First-principles data

Q: What does LAK with a full core hole on r2SCAN geometries give for an O atom (neighbours Ga at 1.85 Å (which has 4 O), Ga at 1.97 Å (5 O), Ga at 2.13 Å (6 O)) in a-Ga2O3 (defect-free, quenched sample 3, 1 eV broadening, energy scale calibrated to ZnO's measured peak) (remark: not checked against measurements; a learned potential made the glass)?
A: The peak absorption cross section at the oxygen K edge (1st peak out of 2) is 1.51 Mb and the peak absorption cross section at the oxygen K edge (2nd peak out of 2) is 0.79 Mb.

Task: estimate the r2SCAN with a full core hole result for an O atom (neighbours In at 2.09 Å (which has 4 O), In at 2.15 Å (5 O), In at 2.21 Å (5 O), In at 2.44 Å (6 O); 1.77 Å from the defect) at an O vacancy (charge +2; the missing O was bonded to 4 In; nearest metals In at 1.7 Å, In at 2.1 Å, In at 2.3 Å, In at 2.5 Å and Zn at 3.2 Å) in non-crystalline In–Ga–Zn oxide with [In]:[Ga]:[Zn] = 5:1:6 (1 eV broadening, energy scale calibrated to ZnO's measured peak) (remark: not checked against measurements; a learned potential made the glass; includes a lasting rearrangement of the glass).
Answer: peak absorption cross section at the oxygen K edge (1st peak out of 5) 1.21 Mb, peak absorption cross section at the oxygen K edge (2nd peak out of 5) 0.53 Mb, photoabsorption cross-section σ at the 3rd of 5 O K-edge peaks 0.58 Mb, O K-edge absorption cross section at the 4th of 5 peaks 0.53 Mb and O K-edge absorption cross section at the 5th of 5 peaks 0.47 Mb

Task: estimate the r2SCAN with a full core hole result for an O atom (of a hydroxyl; neighbours Zn at 2.04 Å (which has 5 O), Zn at 2.10 Å (4 O), In at 2.32 Å (6 O); H at 0.970 Å; 0.97 Å from the defect) at interstitial H (charge +1; as a hydroxyl; nearest metals Zn at 2.4 Å, Zn at 2.4 Å, Zn at 2.4 Å, In at 2.5 Å and In at 2.7 Å) in amorphous In-Zn oxide (In:Zn = 1:3) (1 eV broadening, energy scale calibrated to ZnO's measured peak) (remark: not checked against measurements; a learned potential made the glass).
Answer: O K-edge XAS cross section at the maximum of the sole peak 1.39 Mb

Task: estimate the r2SCAN with a full core hole result for an O atom (neighbours In at 2.05 Å (which has 6 O), In at 2.11 Å (6 O), In at 2.15 Å (6 O)) in non-crystalline In–Ga–Zn oxide with [In]:[Ga]:[Zn] = 4:1:1 (defect-free, quenched sample 4, 1 eV broadening, energy scale calibrated to ZnO's measured peak) (remark: not checked against measurements; a learned potential made the glass).
Answer: peak absorption cross section at the oxygen K edge (1st peak out of 4) 0.76 Mb, peak absorption cross section at the oxygen K edge (2nd peak out of 4) 0.79 Mb, photoabsorption cross-section σ at the 3rd of 4 O K-edge peaks 0.71 Mb and O K-edge absorption cross section at the 4th of 4 peaks 0.40 Mb

Q: What does LAK with a full core hole on r2SCAN geometries give for an O atom (neighbours Ga at 1.85 Å (which has 4 O), In at 2.15 Å (6 O), In at 2.37 Å (4 O), In at 2.44 Å (4 O); 3.06 Å from the defect) at an O vacancy (charge 0; the missing O was bonded to 2 In and 1 Zn; nearest metals In at 1.7 Å, In at 2.0 Å, Zn at 2.6 Å, Ga at 3.4 Å and Ga at 3.7 Å) in a-InGaZnO4 (1 eV broadening, energy scale calibrated to ZnO's measured peak) (remark: not checked against measurements; a learned potential made the glass)?
A: The peak absorption cross section at the oxygen K edge (1st peak out of 4) is 0.87 Mb, the peak absorption cross section at the oxygen K edge (2nd peak out of 4) is 0.87 Mb, the photoabsorption cross-section σ at the 3rd of 4 O K-edge peaks is 0.63 Mb and the O K-edge absorption cross section at the 4th of 4 peaks is 0.35 Mb.

Q: What does r2SCAN with a full core hole give for an O atom (neighbours In at 2.15 Å (which has 6 O), In at 2.15 Å (5 O), In at 2.22 Å (6 O), In at 2.60 Å (5 O)) in a-In2O3 (defect-free, quenched sample 1, 1 eV broadening, energy scale calibrated to ZnO's measured peak) (remark: not checked against measurements; a learned potential made the glass)?
A: The peak absorption cross section at the oxygen K edge (1st peak out of 3) is 0.97 Mb, the peak absorption cross section at the oxygen K edge (2nd peak out of 3) is 0.81 Mb and the photoabsorption cross-section σ at the 3rd of 3 O K-edge peaks is 0.67 Mb.

Q: What does LAK with a full core hole on r2SCAN geometries give for an O atom (neighbours Ga at 1.87 Å (which has 4 O), Zn at 1.98 Å (4 O), In at 2.14 Å (5 O), Zn at 2.31 Å (4 O)) in non-crystalline In–Ga–Zn oxide with [In]:[Ga]:[Zn] = 5:1:3 (defect-free, quenched sample 4, 1 eV broadening, energy scale calibrated to ZnO's measured peak) (remark: not checked against measurements; a learned potential made the glass)?
A: The peak absorption cross section at the oxygen K edge (1st peak out of 2) is 1.29 Mb and the peak absorption cross section at the oxygen K edge (2nd peak out of 2) is 0.39 Mb.

Task: estimate the r2SCAN with half a core hole result for an O atom (neighbours Zn at 1.83 Å (which has 3 O), Ga at 1.85 Å (4 O), Zn at 1.95 Å (5 O); 3.48 Å from the defect) at an O vacancy (charge +2; the missing O was bonded to 1 Ga and 2 Zn; nearest metals Zn at 2.4 Å, Zn at 2.5 Å, Ga at 3.0 Å, Zn at 3.6 Å and Zn at 3.6 Å) in non-crystalline In–Ga–Zn oxide with [In]:[Ga]:[Zn] = 1:1:2 (1 eV broadening, energy scale calibrated to ZnO's measured peak) (remark: not checked against measurements; a learned potential made the glass).
Answer: peak absorption cross section at the oxygen K edge (1st peak out of 2) 0.95 Mb and peak absorption cross section at the oxygen K edge (2nd peak out of 2) 0.55 Mb